Calculated properties

When Ag3AuSn (Cm) is calculated with WC, the DOS within ~0.4 eV of E$_{F}$ is 0.276 states/eV per atom.
We ran hybrid DFT (HSE06) on ordered Bi$_{3}$Sb$_{2}$Se$_{0.5}$S$_{0.5}$ (C2/m, monoclinic) and found that its DOS within ~0.4 eV of E$_{F}$ is 0.417 states/eV per atom.
When a lutetium-for-scandium substitution (Lu$_{Sc}$) (15-fold site) in scandium silicide Sc$_{5}$Si$_{3}$ (P6$_{3}$/mcm, hexagonal) (1 in 30) is calculated with DFT (r2SCAN), the DOS within ~0.4 eV of E$_{F}$ is 0.599 states/eV per atom.
When the strontium titanium gallium oxide Sr$_{2}$TiGaO$_{6}$ (Fm-3m, cubic) is calculated with DFT (r2SCAN), the DOS within ~0.4 eV of E$_{F}$ is 0.574 states/eV per atom.
When an iodine-for-tellurium substitution (I$_{Te}$) (4-fold site) in palladium telluride Pd$_{3}$Te$_{4}$ (C2/m, monoclinic) (1 in 16) is calculated with v2-sregTM, the DOS within ~0.4 eV of E$_{F}$ is 0.537 states/eV per atom.
We ran DFT (r2SCAN) on a bismuth-for-platinum substitution (Bi$_{Pt}$) in B20 PtAl (P2$_{1}$3, cubic) (1 in 16) and found that its DOS within ~0.4 eV of E$_{F}$ is 0.229 states/eV per atom.
When a neutral hafnium antisite on the tellurium site (Hf$_{Te}$) (site 4 of 4) in ordered Hf$_{0.75}$Ti$_{0.25}$SeTe (P3m1, trigonal) (36-atom cell) is calculated with optB88-vdW, the DOS within ~0.4 eV of E$_{F}$ is 0.470 states/eV per atom.
We ran r2SCAN+SOC on a sulfur-for-tellurium substitution (S$_{Te}$) (site 1 of 2) in La$_{8}$PtAs$_{3}$Te$_{4}$ (R-3m, rhombohedral) (1 in 8) and found that its DOS within ~0.4 eV of E$_{F}$ is 0.577 states/eV per atom.